Computed values

1. ordered In<sub>0.5</sub>Al<sub>0.5</sub>Sb (I-42d), conduction electrons: HSE06 + SOC 300 K Seebeck coefficient when doped to 1e+18 carriers per cubic centimeter -240 μV K⁻¹, 300 K Seebeck coefficient when doped to 1e+19 carriers per cubic centimeter -180 μV K⁻¹, 300 K Seebeck coefficient when doped to 1e+20 carriers per cubic centimeter -86 μV K⁻¹, 300 K Seebeck coefficient when doped to 1e+21 carriers per cubic centimeter -38 μV K⁻¹